According to PBEsol, GaAs in F-43m (in compression along [110], other stresses relaxed) (remark: past the first instability in r2SCAN) has a true stress in compression at 15.5% strain of 20.6 GPa, a true stress in compression at 16% strain of 20.6 GPa, a true stress in compression at 16.5% strain of 20.4 GPa, a true stress in compression at 17% strain of 19.5 GPa and a true stress in compression at 18% strain of 15.1 GPa. According to r2SCAN, the 96 O atoms in a-InGaZnO4 (defect-free, quenched sample 8) (remark: not checked against measurements; a learned potential made the glass) has a mean O 1s core-level binding-energy shift in the initial-state approximation for the 5 sites coordinated by 2 In and 2 Zn, referenced to the mean of all O sites of -0.07 eV, a mean O 1s core-level binding-energy shift in the initial-state approximation for the 4 sites coordinated by 3 In and 1 Ga, referenced to the mean of all O sites of 0.10 eV, a mean O 1s core-level binding-energy shift in the initial-state approximation for the 5 sites coordinated by 3 In and 1 Zn, referenced to the mean of all O sites of -0.04 eV, a site-averaged O 1s binding energy shift ΔE_B neglecting final-state effects for the 4 atoms with a first coordination shell of 4 In, relative to the overall O average of 0.00 eV, a mean O 1s core-level binding-energy shift in the initial-state approximation for the 7 sites coordinated by 1 In and 2 Ga, referenced to the mean of all O sites of 0.13 eV and an initial-state O 1s core-level shift (CLS) averaged over the 5 sites bonded to 1 In, 2 Ga and 1 Zn and referenced to the mean binding energy of all O sites of 0.59 eV. According to r²SCAN with HSE06 band edges, substitutional copper on the carbon site in 3C-SiC (remark: a further charge may be stable; a lower state may be missing; this method missed its lab check) has a lowest value of q among the stable charge states of 0.00 e. At the HSE06 (partly with r²SCAN force constants) + T-matrix and Boltzmann transport level, Li on Zn's site in wurtzite ZnO in P63mc (charge -1, no free-carrier scattering, 1e20 defects/cm³) (remark: the same calculation in r2SCAN missed its lab check on dopants that give free carriers) shows a mean rate of pure mass-difference scattering of phonons by defects at 1.5 THz of 0.53 ns⁻¹, a mean rate of pure mass-difference scattering of phonons by defects at 2 THz of 1.5 ns⁻¹, a mean rate of pure mass-difference scattering of phonons by defects at 3 THz of 8.8 ns⁻¹ and a mean rate of pure mass-difference scattering of phonons by defects at 4 THz of 29 ns⁻¹. At the optB88-vdW//r²SCAN+rVV10 level, benzaldehyde adsorbed on clean TiN(100) (1.16 nm² cell) (remark: not checked against measurements) shows a non-dissociative adsorption energy (negative if bound) of -2.06 eV. According to ωB97M-V/SMD//B3LYP-D4 with 12 explicit outer waters plus a DLPNO-CCSD(T) correction found without them, the reaction [Sb(OH)6]⁻ + H2O2 ⇌ [Sb(HO2)(OH)5]⁻ + H2O in aqueous solution (ligand, in any protonation state: peroxide) (remark: not checked against measurements, and ωB97M-V/SMD's mean absolute error on binding constants is 1.8 log units) has a base-10 logarithm of the equilibrium constant at 25 °C of 1.9. At the LAK level, Heusler ScCu2Ga (r2SCAN structure) shows a specific Sharvin conductance, (001) plane of 0.526 ×10¹⁵ S/m², a specific Sharvin conductance, (110) plane of 0.539 ×10¹⁵ S/m² and a specific Sharvin conductance, (111) plane of 0.570 ×10¹⁵ S/m². According to rev-vdW-DF2, the elementary step SiClN(CH3)2* → N(CH3)2* + SiCl* on Si-terminated RhSi(011) in the MnP structure (b < a < c setting) (remark: this method missed its lab check; the top lies below the separated reactants or products) has a forward activation barrier from the adsorbed reactant of 0.58 eV.